At the PBE0-D3(BJ)//ωB97X-D3(BJ) level, the gas-phase dissociative electron attachment e⁻ + MgMe → Mg + CH3⁻ (remark: not checked against measurements) shows a thermochemical threshold at 0 K of 1.19 eV.
According to PBEsol on HSE06 geometries, an interstitial nitrogen atom in monoclinic ordered Hf<sub>0.5</sub>Zr<sub>0.5</sub>O<sub>2</sub> (Pc) (polar orthorhombic phase, Hf and Zr in alternate (001) planes, charge +2, spin 1/2, about C1 symmetry, nucleus: O with 1 N at 1.37 Å, 2 Hf at 2.25 to 2.27 Å and 1 Zr at 2.54 Å, 1.37 Å from the atom with the most spin) has a ¹⁷O hyperfine coupling (A<sub>xx</sub> + A<sub>yy</sub> + A<sub>zz</sub>)/3 of -12.4 MHz, an anisotropic part b of the ¹⁷O hyperfine interaction (A∥ = a<sub>iso</sub> + 2b) of -19.6 MHz, a ¹⁷O quadrupole coupling constant of -11.5 MHz and a spin-up minus spin-down electron count in the atom's Voronoi cell of 0.112 electrons.
According to B2GP-PLYP-D3(BJ)//ωB97X-D3(BJ), the gas-phase dissociative ionization e⁻ + OtBu → Me2CO + CH3⁺ + 2 e⁻ (parent molecule: tert-butoxyl radical) (remark: not checked against measurements) has a thermochemical threshold at 0 K of 9.75 eV.
According to LAK on r2SCAN geometries, an O atom (bonded to 1 In, 1 Ga and 2 Zn; 2.73 Å from the defect) at an O vacancy holding one H (charge -1; as H on metal; the missing O was bonded to 1 In, 2 Ga and 1 Zn; nearest metals Ga at 1.8 Å, In at 2.0 Å, In at 2.2 Å, Zn at 2.5 Å and In at 3.2 Å) in amorphous indium gallium zinc oxide with an atomic ratio of In:Ga:Zn = 1:2:1 (remark: such values missed their lab check; a learned potential made the glass; the structure isn't a minimum in HSE06; metals trap two of the electrons, and in HSE06 such forms are almost never as stable as charge +1) has a C_Q (e²qQ/h) of ¹⁷O of -2.17 MHz.
At the ωB97M-V/SMD//B3LYP-D4 level, the third transition state in the aqueous oxidation of the Ga-As bond of Ga(OH)2(H2O)-AsH2 (a cluster model of GaAs) by H2O2 (4 further explicit waters, etchant at 1 mol/L, multistep oxidation; at this point: Ga-O forms and Ga-As breaks) shows a WBI(Ga–As_leaving) of 0.62, an IAO charge on the central Ga atom of 1.16 e, a net atomic charge of the leaving As from IAO population analysis of 0.84 e and a WBI of the forming Ga–O bond of 0.10.
According to PBE0-D3(BJ), the gas-phase reaction ZrCp2Cl2 → ZrCp2Cl + Cl has a length of the Zr-Cl bond to the dissociating ligand before dissociation of 2.417 Å, a Wiberg-Mayer bond order to the leaving group (total) of 0.85, a relaxed force constant of the bond that breaks of 170 N/m, a q<sub>Bader</sub>(leaving ligand) in the reactant of -0.67 e and a ΔE<sub>elec</sub> for dissociation into unrelaxed fragments of 469 kJ mol⁻¹.
According to HSE, interstitial H near the Si<sub>0.75</sub>Ge<sub>0.25</sub>/Si(001) interface, with the Si<sub>0.75</sub>Ge<sub>0.25</sub> pseudomorphic (depth 4.1 Å in Si<sub>0.75</sub>Ge<sub>0.25</sub> from interface 1, 1 Ge + 1 Si neighbours for q = +1, 1 Si for q = -1) (remark: one site in one model; a metastable level; this method missed its lab check; includes rebonding) has a defect level above the Si<sub>0.75</sub>Ge<sub>0.25</sub> VBM for a change of charge from +1 to 0 with atoms frozen in the initial-state geometry of 0.77 eV, an energy gained by relaxing the defect in charge state 0 from the geometry of charge state +1 of 0.10 eV, a defect level above the Si<sub>0.75</sub>Ge<sub>0.25</sub> VBM for a change of charge from 0 to +1 with atoms frozen in the initial-state geometry of 0.62 eV, an energy gained by relaxing the defect in charge state +1 from the geometry of charge state 0 of 0.05 eV and a ΔQ = (Σ m<sub>i</sub> ΔR_i²)^½ between charge states +1 and 0 of 7.1 amu^½ Å.
According to PBEsol ΔSCF on r2SCAN+rVV10 geometries, a C atom (bonded to 3 H and C; one of 4 alike) of intact adsorbed SiH3(NiPr2) on amorphous Al2O3 with 7.2 F per nm² (coverage 0.90 per nm²) (remark: its lab check passed, but had no case like this; one small patch, and a learned potential made the glass; the surface is metastable, as it has a lower form; a bond of the surface opens) has a C 1s core ionization energy (relative to the vacuum level of the surface with no adsorbate, calibrated using one experimental peak) of 291.14 eV.
According to r²SCAN, carbon at the tungsten position in monoclinic tungstia (P2<sub>1</sub>/c) has a Bader charge of the C atom in charge state +2 of 2.45 e and a Bader charge of the C atom in charge state -2 of 2.37 e.
According to LAK on r2SCAN geometries, a Zn atom (bonded to 4 O at 1.96 to 2.02 Å) in amorphous indium gallium zinc oxide with an atomic ratio of In:Ga:Zn = 3:1:2 (sample 1, generated by quenching, no defect introduced) (remark: such values missed their lab check; a learned potential made the glass) has a ⁶⁷Zn NQCC (C_Q) of -7.9 MHz.
According to HSE, Mn on C's site in 3C-SiC (F-43m) (charge +2, 3 unpaired electrons, Mn relaxed off the site, like an interstitial beside a vacancy) (remark: from a small supercell, whose images affect the defect strongly) has a Mn–C distance for the 3 nearest C atoms among the neighbors of Mn and of its initial site of 2.08 Å, a Mn–C bond-stretching force constant k (3 closest C among the neighbours of Mn and of its original site) of 6.5 eV/Å², a Mn–Si distance for the 3 nearest Si atoms among the neighbors of Mn and of its initial site of 2.20 Å, a Mn–Si bond-stretching force constant k (3 closest Si among the neighbours of Mn and of its original site) of 12.7 eV/Å², a d(Mn–Si) for the 4th closest Si atom among the neighbours of Mn and of its initial site of 3.35 Å and a stretching constant k(Mn–Si) for the 4th nearest Si among atoms neighboring Mn or its starting site of -1.1 eV/Å².
At the optB88-vdW//r2SCAN+rVV10 level, the reaction HBpin → B(pin)* + H* (HBpin = pinacolborane) on clean W(110) (in-plane cell area 1.13 nm²) (remark: not checked against measurements) shows a reaction energy to the adsorbed products, relative to the separated reactants of -1.98 eV.
According to transition-state theory with Eckart tunneling on PW6B95-D3(BJ)//ωB97X-D3(BJ), the reaction TaCl<sub>5</sub>(g) + SiH<sub>3</sub>N(CH<sub>3</sub>)<sub>2</sub>(g) → Ta(N(CH<sub>3</sub>)<sub>2</sub>)Cl<sub>4</sub>(g) + SiH<sub>3</sub>Cl(g) (ligand exchange) (remark: not checked against measurements) has a log10 of the high-pressure-limit rate constant (cm³ molecule⁻¹ s⁻¹) at 100 °C of -17.6, a log10 of the high-pressure-limit rate constant (cm³ molecule⁻¹ s⁻¹) at 200 °C of -17.3, a log10 of the high-pressure-limit rate constant (cm³ molecule⁻¹ s⁻¹) at 300 °C of -17.0 and a log10 of the high-pressure-limit rate constant (cm³ molecule⁻¹ s⁻¹) at 400 °C of -16.8.
At the DD-RSH-CAM level, an interstitial carbon atom in cubic gallium monoarsenide (remark: a lower state may be missing; this method missed its lab check) shows a max. stable charge state q of 1 e and a minimum stable charge state of -1 e.
According to LAK on r2SCAN geometries, an O atom (bonded to 1 In, 1 Ga and 1 Zn; to 1 Ga and 2 Zn without the defect; 2.88 Å from the defect) at interstitial H (charge -1; as H on metal; nearest metals Zn at 1.6 Å, In at 1.8 Å, Zn at 3.0 Å, Ga at 3.2 Å and In at 3.3 Å) in amorphous phase of InGaZnO<sub>4</sub> (270 K/ps quench) (remark: such values missed their lab check; a learned potential made the glass; usually not the lowest form at this charge; includes a lasting rearrangement of the glass; the sign means little, as η is near 1) has a C_Q (e²qQ/h) of ¹⁷O of 3.92 MHz.
At the r2SCAN molecular dynamics level, the recoil ejection of O from the surface of α-cristobalite SiO<sub>2</sub>(101) slab bearing 4.9 fluorine atoms per square nanometer (kick 50° from the outward normal at a random open azimuth to the O atom, which has 2 O-Si bonds to the surface and lies 1.42 Å below the highest atom, 1.63 nm² cell at 0 K, one trajectory after a recoil of 14.05 eV) shows a sphere-integrated magnetic moment on the O after 6.75 fs of 0.00 μ_B, a sphere-integrated magnetic moment on the O after 14.6 fs of 0.50 μ_B, a sphere-integrated magnetic moment on the O after 27.37 fs of 1.22 μ_B, a sphere-integrated magnetic moment on the O after 48.18 fs of 1.43 μ_B, a sphere-integrated magnetic moment on the O after 79.83 fs of 1.54 μ_B and a sphere-integrated magnetic moment on the O after 109.83 fs of 1.56 μ_B.
At the rev-vdW-DF2 level, cyclo-CH<sub>2</sub>CH<sub>2</sub>CH<sub>2</sub>CHCH adsorbed on the Al/Ir-terminated IrAl(110) surface shows a shortest interfacial C–Ir bond, adsorbate C to surface Ir of 2.23 Å and a longest C-C bond length in the adsorbate of 1.53 Å.
At the r2SCAN+rVV10 level, RuO<sub>4</sub> adsorbed on fluorinated monoclinic HfO<sub>2</sub>(001) with 7.6 bridging F per nm² (adsorbed as the whole molecule, 0.95 per square nanometre) (remark: one of several forms of this termination; the surface is metastable, as it has a lower form) shows a closest bonding distance of adsorbate O to surface Hf of 2.30 Å and a largest Δd(Ru-O) on adsorption of 0.029 Å.
According to r²SCAN, an In atom (bonded to 6 O; 3.49 Å from the defect) at interstitial H (charge +1; as a hydroxyl; nearest metals Zn at 2.4 Å, Ga at 2.5 Å, In at 2.7 Å, Zn at 2.8 Å and Ga at 3.1 Å) in amorphous indium gallium zinc oxide with an atomic ratio of In:Ga:Zn = 2:1:1 (remark: such values missed their lab check, which had only other elements; a learned potential made the glass) has a quadrupole coupling constant C_Q of ¹¹⁵In of 238 MHz and a η<sub>Q</sub> of 0.88.
At the optB88-vdW//rev-vdW-DF2 level, the dissociation of adsorbed AlCl<sub>2</sub> into adsorbed AlCl and Cl on Ni(111) (remark: this method puts whole depositions too far uphill) shows a reaction energy for separately adsorbed reactants and products of -0.18 eV.
According to HSE, HfMoGe (Pnma) (r2SCAN structure, axes b < a < c) has a mean Fermi velocity v<sub>F</sub> of 5.18 ×10⁵ m/s.
At the scalar-relativistic MP2 level, an isolated neutral Rb–Sr atom pair (CM-frame energies, classical scattering off the repulsive wall of the lowest electronic state found) (remark: not checked against measurements) shows a momentum-transfer cross section at 100 eV of 5.37 Å², a momentum-transfer cross section at 300 eV of 3.13 Å², a momentum-transfer cross section at 1000 eV of 1.58 Å² and a momentum-transfer cross section at 3000 eV of 0.823 Å².
At the r²SCAN level, an aluminum self-interstitial in cubic PdAl (P2<sub>1</sub>3) (lowest-energy non-dumbbell interstitial found, in an open site) shows a defect relaxation volume (128-site supercell) of 21.7 Å³.
According to DFT-LDA, monoclinic (P21/c) ZrO2 with Al on 6.25% of the cation sites, Ga on 6.25% of the cation sites and compensating vacancies on 3.12% of the O sites (stress-free, one quasi-random Zr28Al2Ga2O62 cell) (remark: not checked against measurements; the polar phase is strongly distorted) has an energy relative to the polar orthorhombic Pca2_1 phase of -34.8 meV per formula unit.